Calculated properties

Task: estimate the DFT-PBEsol result for cubic MgZrIrTl [F-43m].
Answer: electron effective mass m* 1.07 mₑ

Q: What does DFT-r2SCAN give for MgAg2SiS4 [P-42m] (remark: doubtful: two programs disagree under PBEsol)?
A: The electron effective mass m* is 0.37 mₑ.

Task: estimate the LAK result for rhombohedral Pb3Bi2Se6 [R-3m].
Answer: electron effective mass m* 0.24 mₑ

Q: What does TASK give for monoclinic Cu2ZnSiS3Te [Cm] (remark: doubtful)?
A: The electron effective mass m* is 0.30 mₑ.

Q: What does DFT-PBEsol give for Cd2Mg3S3Se2 [R3m]?
A: The electron effective mass m* is 0.16 mₑ.

Q: What does WC give for trigonal Al2BP2As [P3m1]?
A: The electron effective mass m* is 0.34 mₑ.

Task: estimate the SCAN+rVV10 result for Li2TlGaTe4 [I-4] (remark: doubtful).
Answer: electron effective mass m* 0.45 mₑ

Q: What does DFT-r2SCAN give for monoclinic ordered HgSe0.5S0.5 [C2/m]?
A: The electron effective mass m* is 0.50 mₑ.

Q: What does DFT-PBEsol give for InGa4N5 [Imm2]?
A: The electron effective mass m* is 0.12 mₑ.

Task: estimate the AM05 result for tetragonal ordered Zn2Sn0.5Si0.5O4 [I-4].
Answer: electron effective mass m* 0.26 mₑ

Q: What does DFT-HSE06 give for BiSbS2O2 [Cmcm]?
A: The electron effective mass m* is 0.36 mₑ.

Task: estimate the DFT (LDA) result for monoclinic In4Al3P6Bi [Cm].
Answer: electron effective mass m* 0.07 mₑ